Computed values

r2SCAN+rVV10 gives As$_{\mathrm{Ge}}$ in alpha-GeTe an As–Te nearest-neighbour bond length for charge 0 of 2.79 Å and an off-center displacement of As (charge state 0) of 0.11 Å.